Calculated properties

Hf₃S₄Se₂ in Cm by PBE+D3(BJ) → average interlayer distance d 5.885 angstrom
InGaSSe in Cm by r2SCAN+D3(BJ) → average interlayer distance d 8.150 angstrom
In₄TeSSe₂ in Cm by PBE+D3(BJ) → average interlayer distance d 8.387 angstrom
HfZr₂TiSe₈ in P2/m by r2SCAN+D3(BJ) → average interlayer distance d 6.136 angstrom
AgInI₄ in P2/m by PBE+D3(BJ) → average interlayer distance d 6.712 angstrom
Sb₄SSeTe₄ in C2/m by PBE+D3(BJ) → average interlayer distance d 9.708 angstrom
HfPt3S3Se5 in Pm by r2SCAN+D3(BJ) → average interlayer distance d 5.706 angstrom
Bi₅SbTe₉ in Cm by r2SCAN+D3(BJ) → average interlayer distance d 10.46 angstrom